Simulation summary

reaction Co(tmeda)Cl* → CoCl* + tmeda* on Si-terminated CoSi2(111), tmeda: tetramethylethylenediamine; r²SCAN+rVV10//rev-vdW-DF2 (remark: the same calculation in rev-vdW-DF2 missed its lab check; only an estimate, as no saddle converged); activation energy (Ea) relative to the adsorbed reactant state 0.37 eV
alpha-trisilicon tetranitride, substitutional C impurity at the Si site, 6c site, 4-fold coordinated by nitrogen, average site–N distance 1.74 Å; r2SCAN meta-GGA; C–N nearest-neighbour bond length for charge 0 1.50 angstrom; C displacement from the ideal lattice site, charge state 0 0.08 angstrom; C–N nearest-neighbour bond length for charge -1 1.43 angstrom; C displacement from the ideal lattice site, charge state -1 0.54 angstrom; C–N nearest-neighbour bond length for charge -2 1.47 angstrom; C displacement from the ideal lattice site, charge state -2 1.07 angstrom
F⁻ formation from gaseous S2F2 by electron-induced ion-pair dissociation, leaving SSF⁺, parent molecule: disulfur difluoride; CCSD(T)//ωB97X-D3(BJ) (remark: not checked against measurements); thermochemical threshold at 0 K 8.92 eV
dissociative electron ionisation of an isolated HfCl(OH)3 molecule into Hf(OH)3⁺, atomic chlorine and 2 outgoing electrons; ωB97M-V//ωB97X-D3(BJ) (remark: not checked against measurements); thermochemical threshold at 0 K 11.79 eV
2H polytype of MoSe2 (P63/mmc) with arsenic replacing 6.25% of the selenium (2.0×10²¹ dopant atoms per cm³), layered bulk, periodic dopants (q = 0), undoped r2SCAN+rVV10 cell, w/o SOC; HSE06 on r²SCAN+rVV10 geometries (remark: not checked against measurements); VBM energy of the doped crystal relative to the pristine VBM, after alignment at the host cores 0.385 eV; retained spectral weight at the valence band maximum (VBM) 77 %; As character at the top of the valence band 12 %; ΔE_CBM (doped minus undoped, host cores aligned) 0.068 eV; band-unfolding weight of the CBM state 97 %; arsenic character of the conduction band edge 0.6 %
Ru(0001), with a full layer of H in fcc hollows, F atom (bonded to Ru of the surface; F-surface Ru 2.01 Å) of reacted ClF3 (split into ClF2 (on Ru) and F (on Ru)), coverage 0.99 per nm²; RPBE ΔSCF on r²SCAN+rVV10 geometries (remark: not checked against measurements; other products may be lower); shift in fluorine 1s binding energy, referred to the vacuum level by adding the adsorbate-free surface's work function, from the average for nonequivalent Cl-bonded F atoms in ClF3 vapor -6.19 eV
orthorhombic tricopper germanide, with lattice parameters ordered a < b; PBEsol + Boltzmann transport (remark: the same calculation in r2SCAN missed its lab check); electron-phonon resistivity at 373 K along [100] 7.74 uOhm cm; ρph along the b axis at 373 K 9.38 uOhm cm; ρph along the c axis at 373 K 11.9 uOhm cm; direction-averaged phonon-limited resistivity at 373 K 9.38 uOhm cm
elemental silicon [Fd-3m, no. 227], 1/2[1-10](111) slip, shuffle-set slip, εzz = +3% (z along the slip-plane normal), with the work term for the corresponding constant stress; r2SCAN meta-GGA (remark: not checked against measurements); γus (normal relaxation only) 1845 mJ/m²; normalised shear displacement at the peak of the γ-line, out-of-plane relaxation only 0.5; τ_max (relaxed only along the normal) 16.18 GPa
Si(001)-(2×1) with SB steps having rebonded edges and H passivation away from the reaction site, reaction Ge2H6(g) → GeH3* + GeH3* (dissociative adsorption; GeH3 goes to the Ge atom and GeH3 to the Si atom) at two neighbouring rebonded atoms at a step's foot (bare Si and bare Ge), 4.73 nm² supercell; RPBE//r²SCAN+rVV10 (remark: r2SCAN+rVV10 missed its lab check on barriers); activation barrier relative to the adsorbed state 0.70 eV; saddle-point energy relative to the separated reactants 0.62 eV
4H-SiC [P63mc], B on C's site next to interstitial F, in its lowest form at each charge; DD-r²SCAN (remark: not checked against measurements); V_rel (q = +1, EF = VBM) 13.5 Å^3; relaxation volume (charge state +1, electron reservoir at the CBM) 13.9 Å^3; linear strain dependence of the formation energy under in-plane biaxial tension on (001), defect charge +1, Fermi level pinned at the valence band edge -237 meV/%; rate of change of the formation energy with uniaxial-stress tensile strain along [100], q = +1, Fermi energy at the valence band edge, lowest value over orientations -130 meV/%; max ∂E_form/∂ε for [100] uniaxial stress, tension positive, maximum taken over orientations, charge state q = +1, εF = VBM -77 meV/%
RP-structured Sr2TiO4, fully relaxed, space group I4/mmm, axes of the ideal Ruddlesden-Popper cell with a ≤ b; PBEsol on r²SCAN+rVV10 geometries (remark: not checked against measurements); average BEC of Sr along a 2.38 e; mean Sr BEC along b 2.38 e; Born effective charge along c averaged over all Sr ions 2.71 e; average BEC of Ti along a 7.02 e; mean Ti BEC along b 7.02 e; Born effective charge along c averaged over all Ti ions 5.15 e
H at an interstitial site in amorphous In-Zn oxide (In:Zn = 2:1 at. ratio), sample-averaged, Fermi level at the conduction band minimum (n-type limit), ½H2 reference; HISS (remark: a learned potential made the glass; the activation energy is too high, to judge by measurements); sum of the lowest formation energy and the long-range migration barrier, charge +1 0.15 eV
gas-phase dissociative ionization e⁻ + Al(nPr)Cl2 → Al(nPr)Cl + Cl⁺ + 2 e⁻; CCSD(T)//ωB97X-D3(BJ) (remark: not checked against measurements); thermochemical threshold at 0 K 18.00 eV
HfZrO4 [Cmmm], H on O's site, on the 4g site with 1 Hf + 2 Zr neighbours at a mean 2.10 Å; DD-RSH-CAM (remark: the carriers may be the host's own; this method missed its lab check on levels); ZPL for capture of a valence-band hole (initial charge state 0) 5.63 eV; Franck–Condon shift for hole capture at charge 0 1.17 eV; average phonon energy for hole capture in charge state 0 73 meV; lower bound on the Huang–Rhys factor S for hole capture in charge state 0 15.9; classical activation barrier to radiationless hole capture at a centre of charge 0 4.27 eV; PL peak position for radiative hole capture by the 0 charge state 4.46 eV
wurtzite Al0.75Sc0.25N co-doped with Zn (2.08% of cation sites) and Zr (2.08% of cation sites), relaxed lattice parameters and positions (zero stress), one Al34Sc12ZrZnN48 SQS, no configurational averaging; r²SCAN+rVV10; Al effective coordination number 4.0; average bond distance of Al to its bonded neighbors 1.901 angstrom; Sc effective coordination number 4.0; average bond distance of Sc to its bonded neighbors 2.076 angstrom; Zn effective coordination number 4.0; average bond distance of Zn to its bonded neighbors 2.035 angstrom
tantalum heminitride [P-3m1, no. 164], no grain boundaries, completely diffuse surface scattering, orientation average; r²SCAN + a Boltzmann size-effect model (remark: not checked against measurements; its bulk resistivity comes from a calculation that missed its lab check); ρ(295 K) of a square wire, w = h = 5 nm 39.0 uOhm cm; ρ(295 K) of a square wire, w = h = 10 nm 28.6 uOhm cm; ρ(295 K) of a square wire, w = h = 20 nm 23.6 uOhm cm; ρ(295 K) of a square wire, w = h = 50 nm 20.8 uOhm cm